Computed values

formula	system	method	ground-state q_Bader(O) [e]	Δq_Bader(O) relative to the pristine bulk [e]
hafnon (hafnium silicate)	Si vacancy, charge -4, atom: O with 2 Hf at 1.93 to 1.97 Å, 1.7 Å from the defect	r2SCAN	-1.18	0.30